First-principles data

We ran WC on Pd incorporated on the Ta sublattice in D022 TaAl3 (I4/mmm) (1 in every 9 substituted) (remark: doubtful: it includes the strain energy of another functional's geometry) and found that its substitution energy is 0.09 eV. When Co substituting for Al (6-fold site) in Bi2Al4O9 (Pbam) (1 in 8) is calculated with r2SCAN, the substitution energy is 5.17 eV. When Sr substituting for Na in NaH3PNO3 (P63) (1 in 6) is calculated with HSE06 (remark: doubtful: the cell isn't fully relaxed), the substitution energy is 1.37 eV. We ran MACE-MPA-0 (machine-learned potential) on Pt incorporated on the Au sublattice (next to 2 Al, 7 Au and 1 Sr) in SrAu10Al2 (P-1) (1 in every 20 substituted) and found that its substitution energy is -0.24 eV. When Ge substituting for Ga in Mn3Ga (P21/m) (1 in 8) is calculated with MACE-MPA-0 (machine-learned potential) (remark: doubtful), the substitution energy is -0.10 eV. When Co incorporated on the vanadium sublattice in D022 VAl3 (1 in every 9 substituted) is calculated with LAK (remark: doubtful: it includes the strain energy of another functional's geometry), the substitution energy is 1.42 eV. When Zn incorporated on the Hg sublattice in HHgOF (P2_12_12_1) (1 in every 8 substituted) is calculated with HSE06+D3(BJ), the substitution energy is -2.48 eV. We ran SevenNet-l3i5 (machine-learned potential) on vanadium incorporated on the Ru sublattice in WC-type RuB (1 in every 18 substituted) and found that its substitution energy is 0.47 eV.